Calculated properties

Pb₄Zn₄S₇Se (No. 156) by r²SCAN -> cell volume per atom 26.6 Å³/atom
W₂TaS₄Te₂ (No. 156) by HSE06+D3(BJ) -> computed energy gap 0.00 eV
SrTiH₄ (No. 166) by PBEsol+DMFT -> max. long-lived d moment (PM state) 0.664 μB, maximum instantaneous local moment of a d shell 1.794 μB, QP mass enhancement 1.767
NpSO₅, freestanding sheet, +1.2% biaxial strain in its plane by HSE06 -> max. atomic spin moment m_s 0.787 μB